Task: estimate the r2SCAN result for SrNi<sub>2</sub>Rh<sub>3</sub> (space group P6/mmm).
Answer: largest spin moment within a sphere 0.27 μB

Q: What does r2SCAN+U give for Mn<sub>2</sub>ZrNbO<sub>8</sub> (space group Cmmm)?
A: The largest spin moment within a sphere is 3.06 μB.